First-principles data

[r2SCAN] ZrNb4S8 [P63/mmc, #194]: distance between the nearest niobium and sulfur atoms = 2.46 Å, distance between the nearest zirconium and sulfur atoms = 2.56 Å
[r2SCAN] Ba2AuN2 [C2/c]: shortest N–N bond length = 1.27 Å, distance between the nearest barium and nitrogen atoms = 2.61 Å, distance between the nearest barium and gold atoms = 3.36 Å
[r2SCAN] Ti3Ni2Pt2As4 [Pm]: distance between the nearest nickel and arsenic atoms = 2.31 Å, distance between the nearest platinum and arsenic atoms = 2.42 Å, distance between the nearest titanium and arsenic atoms = 2.49 Å
[r2SCAN] LaSn2Ge [P4/mmm, #123]: distance between the nearest lanthanum and germanium atoms = 3.24 Å, shortest Sn–Sn bond length = 3.24 Å
[r2SCAN] CuAgAuAl [F-43m, #216]: distance between the nearest silver and aluminum atoms = 2.69 Å, distance between the nearest copper and silver atoms = 2.69 Å, distance between the nearest copper and gold atoms = 2.69 Å
[r2SCAN] SrAuP [P63/mmc, #194]: distance between the nearest gold and phosphorus atoms = 2.51 Å, distance between the nearest strontium and gold atoms = 3.29 Å
[r2SCAN] Ca6Ga2N [Fm-3m, #225]: distance between the nearest calcium and nitrogen atoms = 2.35 Å, distance between the nearest calcium and gallium atoms = 3.48 Å
[r2SCAN] Ba2AgPuO6 [I4/m, #87]: distance between the nearest plutonium and oxygen atoms = 2.00 Å, distance between the nearest silver and oxygen atoms = 2.36 Å, distance between the nearest barium and oxygen atoms = 2.76 Å
[r²SCAN+rVV10] At4Cl [P1]: distance between the nearest astatine and chlorine atoms = 2.56 Å, shortest At–At bond length = 2.99 Å
[r²SCAN+rVV10] C4H22Cl3O10Pr [P-1, #2]: distance between the nearest hydrogen and oxygen atoms = 0.97 Å, distance between the nearest hydrogen and carbon atoms = 1.09 Å, distance between the nearest hydrogen and chlorine atoms = 2.02 Å, distance between the nearest praseodymium and oxygen atoms = 2.46 Å
[r2SCAN] Fe5Si2B [I4/mcm, #140]: shortest B–B bond length = 2.21 Å, shortest Fe–Fe bond length = 2.21 Å, distance between the nearest iron and boron atoms = 2.22 Å, distance between the nearest iron and silicon atoms = 2.31 Å
[r2SCAN] Hf3Fe4Ge4 [Immm, #71]: distance between the nearest iron and germanium atoms = 2.40 Å, distance between the nearest hafnium and germanium atoms = 2.80 Å
[r²SCAN+rVV10] LiUBr6 [C2/c]: distance between the nearest uranium and bromine atoms = 2.69 Å, distance between the nearest lithium and bromine atoms = 2.71 Å
[r2SCAN] SrGaSn2 [C2/c, #15]: distance between the nearest gallium and tin atoms = 2.74 Å, distance between the nearest strontium and gallium atoms = 3.39 Å
[r2SCAN] YCu4Ga [F-43m, #216]: shortest Cu–Cu bond length = 2.48 Å, distance between the nearest copper and gallium atoms = 2.92 Å, distance between the nearest yttrium and copper atoms = 2.92 Å
[r2SCAN] zinc tantalate [C2/m, #12]: distance between the nearest tantalum and oxygen atoms = 1.80 Å, distance between the nearest zinc and oxygen atoms = 1.94 Å
[r2SCAN] K2Zn3(SeO3)4 [C2/c, #15]: distance between the nearest selenium and oxygen atoms = 1.69 Å, distance between the nearest zinc and oxygen atoms = 1.95 Å, distance between the nearest potassium and oxygen atoms = 2.70 Å
[r2SCAN] LaCe2Cu4Si4 [Immm, #71]: distance between the nearest copper and silicon atoms = 2.34 Å, distance between the nearest cerium and copper atoms = 3.10 Å, distance between the nearest lanthanum and copper atoms = 3.14 Å
[r2SCAN] Ca2Zn4GeSi3 [P-4m2, #115]: distance between the nearest zinc and silicon atoms = 2.37 Å, distance between the nearest zinc and germanium atoms = 2.54 Å, distance between the nearest calcium and silicon atoms = 3.18 Å
[r2SCAN] Zr6Pd5Au [C2/m, #12]: distance between the nearest zirconium and palladium atoms = 2.84 Å, distance between the nearest zirconium and gold atoms = 2.92 Å
[r2SCAN] Fr2TcF6 [P-3m1, #164]: distance between the nearest technetium and fluorine atoms = 1.95 Å, distance between the nearest francium and fluorine atoms = 3.24 Å
[r²SCAN+rVV10] TcCl4F [P-1, #2]: distance between the nearest technetium and fluorine atoms = 2.05 Å, distance between the nearest technetium and chlorine atoms = 2.21 Å
[r2SCAN] ScHfFeRu [P4mm]: distance between the nearest hafnium and iron atoms = 2.75 Å, distance between the nearest hafnium and ruthenium atoms = 2.75 Å, distance between the nearest scandium and ruthenium atoms = 2.80 Å
[r2SCAN] Pd2SnSi [Pmc21, #26]: distance between the nearest palladium and silicon atoms = 2.37 Å, distance between the nearest palladium and tin atoms = 2.64 Å